Au$_2$ZnIn$_3$ intermetallic (space group Pn$\bar{3}$m, no. 224), in the unit cell of Au$_2$Al$_3$Zn / optB88-vdW (remark: doubtful) / N(E) within ~0.4 eV of E$_F$: 0.318 states/eV per atom
CdPb$_7$Te$_8$ (cadmium lead telluride) (space group R3m, no. 160), in the unit cell of CdHg$_7$Te$_8$ / PBEsol / N(E) within ~0.4 eV of E$_F$: 0.308 states/eV per atom
CaFeCoSiGe (space group P4mm) / PBEsol / N(E) within ~0.4 eV of E$_F$: 0.704 states/eV per atom / degree of spin polarisation around E$_F$: -29.89 % / maximum site-projected spin moment: 0.975 Bohr magnetons
Fe7InCN (space group P4/nmm) / HSE06 / N(E) within ~0.4 eV of E$_F$: 0.270 states/eV per atom / degree of spin polarisation around E$_F$: -57.50 % / maximum site-projected spin moment: 3.253 Bohr magnetons